formula & symmetry & case & method & remark & result \\
\hline
triclinic GaSiO₃ & P1 & - & r2SCAN meta-GGA & the crystal is unstable & negative of the reaction energy with ice 0.78 eV per molecule \\
ScRh2Sn2 & Pmmn & - & r2SCAN meta-GGA & - & root mean square Fermi velocity 5.95 10⁵ m/s; a-axis plasma energy ħω_p 4.05 eV; Drude plasma frequency for E ∥ b 4.50 eV; Drude plasma frequency for E ∥ c 2.59 eV \\
trigonal Bi₂Se (bismuth selenide) & P3̄m1 & - & r²SCAN+D4 & - & calculated density 8.58 g/cm³; energy above the lowest-energy combination of other phases 7 meV per atom; density of states at the Fermi energy 0.05 per eV per atom \\
TiVB4 & P6/mmm & (10-13) surface & r2SCAN meta-GGA & - & WF 4.3 eV \\
orthorhombic Li₃BiO₄ (lithium bismuth oxide) & Pmn2₁ & - & r2SCAN meta-GGA & - & bulk modulus K 62 GPa \\
trigonal InGeTe₃ & P3̄1m & - & a photodiode's simulation (drift-diffusion, with HSE06's gap and carriers and r²SCAN+rVV10's spectrum) & - & photodiode f_3dB 6.67 GHz; bandwidth-efficiency product (BEP) 4.23 GHz; saturation current density J_sat 1438.8 A/cm²; QE at 980 nm 63 % \\
trigonal AlSiO₃ & P3̄1m & temperature: 300, grain: 20, mass of: Al, mass: 69.7 & Boltzmann equation in r²SCAN, with Al's mass set to 69.7 & - & average lattice thermal conductivity at 300 K for a grain size of 20 nm (BTE, r2SCAN, atomic mass of one element modified) 7.65 W m⁻¹ K⁻¹ \\
orthorhombic cadmium orthosilicate (Cd₂SiO₄) & Imma & - & r2SCAN meta-GGA & - & ΔHf -2.0 eV per atom \\